Crystal	Case	Theory	Remark	Ga 1s XPS binding energy shift (initial-state approximation) referenced to the mean of all Ga sites in the defect-free film [eV]	Initial-state chemical shift of the Ga 1s XPS binding energy from the same atom's defect-free value [eV]
In-Ga-Zn oxide (amorphous, 1:3:6 metal atomic ratio)	Ga atom (bonded to 5 O; 3.46 Å from the defect) at an O vacancy (charge 0; the missing O was bonded to 4 Zn; nearest metals Zn at 1.6 Å, Zn at 1.8 Å, Zn at 1.9 Å, Zn at 2.6 Å and Ga at 3.5 Å)	r2SCAN	not checked against measurements; a learned potential made the glass; with the core hole its sign may differ	-0.16	0.05
indium gallium oxide (amorphous, 1 In per 2 Ga)	Ga atom (bonded to 4 O; 3.62 Å from the defect) at an O vacancy holding two H (charge 0; as two H on metals; the missing O was bonded to 2 Ga; nearest metals Ga at 1.7 Å, Ga at 1.9 Å, Ga at 2.6 Å, In at 3.4 Å and In at 3.5 Å)	r2SCAN	not checked against measurements; a learned potential made the glass; includes a lasting rearrangement of the glass; with the core hole its sign may differ	0.46	0.11
amorphous Ga-Zn oxide (Ga:Zn = 2:1)	Ga atom (bonded to 4 O; 3.74 Å from the defect) at an O vacancy with one H 4.1 Å away (charge -1; as H on metal; the missing O was bonded to 2 Ga and 1 Zn; the metals nearest to the vacant site are Zn at 1.3 Å, Ga at 1.4 Å, Ga at 2.5 Å, Ga at 3.3 Å and Ga at 3.7 Å)	r2SCAN	not checked against measurements; a learned potential made the glass; metals trap two of the electrons; includes a lasting rearrangement of the glass; without the cell's charged background, about 0.2 eV higher per unit of positive charge; with the core hole its sign may differ	-0.07	0.13
In-Ga-Zn oxide (amorphous, 3:1:1 metal atomic ratio)	Ga atom (bonded to 5 O; 3.26 Å from the defect) at interstitial H (charge -1; as a hydroxyl; nearest metals Ga at 2.5 Å, In at 2.6 Å, In at 2.6 Å, Ga at 2.6 Å and In at 3.1 Å)	r2SCAN	not checked against measurements; a learned potential made the glass; metals trap two of the electrons, and in HSE06 such forms are almost never as stable as charge +1; without the cell's charged background, about 0.2 eV higher per unit of positive charge; with the core hole its sign may differ	0.24	0.50